Computed values

Q: What does PBEsol give for CaGaPt2Si [P4/nmm]?
A: The volume is 17.7 Å³ per atom.